Hf2CSn MAX phase (space group P63/mmc) by PET-MAD-S 1.6 (machine-learned potential) (remark: without LO-TO splitting) → maximum zone-center phonon frequency (no LO-TO splitting) 570 cm-1
zinc-blende FeN, +2.4% isotropic strain within the (001) plane by PBEsol (remark: without LO-TO splitting) → maximum zone-center phonon frequency (no LO-TO splitting) 651 cm-1
cubic AuNa (space group Fd-3m, No. 227) by PBEsol (remark: without LO-TO splitting) → maximum zone-center phonon frequency (no LO-TO splitting) 225 cm-1
GeSi7 (space group Pm), +2.4% uniaxial strain along [001], other dimensions held by PBEsol (remark: without LO-TO splitting) → maximum zone-center phonon frequency (no LO-TO splitting) 488 cm-1